Simulation summary

Within HSE06, BSe in #166 is found to have a calculated smallest direct band-gap energy Eg,dir of 3.94 eV and a calculated SOC-corrected band gap of 2.63 eV.

Within r2SCAN+rVV10, the (10-2) surface of SbAs3Se6 in P21/m is found to have an IP of 5.1 eV.

the (10-1) Sc8ThGe2S8 surface in #10 was studied in r2SCAN, where its γ_surf equals 0.8 J/m².

La24V7BO48 in #6 was studied in HSE06, where its calculated band gap equals 2.6 eV.

He_i in Sc2Zr3N6 in #12 was studied in r2SCAN, where its difference in total cell magnetic moment (with minus without one interstitial He atom) equals 0.00 Bohr magnetons.

YB3O6 in Pbcn was studied in r2SCAN+rVV10, where its G equals 62 GPa and its Young's modulus equals 160 GPa.

Within r2SCAN, LaSiBO5 in #144 is found to have a bulk modulus B of 149 GPa.

the (001) LuB2C2 surface in #127 was studied in r2SCAN, where its workfunction equals 3.6 eV.

Within r2SCAN, Dy6Ni16Si7 in #225 is found to have a G of 73 GPa and a Young's modulus of 190 GPa.

Ca_La in La2MgTeSe3 in #62 was studied in the study of a defect (r2SCAN, against HSE06's band edges, with one trapped carrier's self-interaction removed), where its defect formation energy at mid-gap under the most favorable growth conditions equals 0.29 eV.

Within r2SCAN+rVV10, YTeF in #187 is found to have a volume per atom of 21 Å^3/atom.

Within r2SCAN, AcTh2NbO8 in #121 is found to have a G of 40 GPa and a Young's modulus of 107 GPa.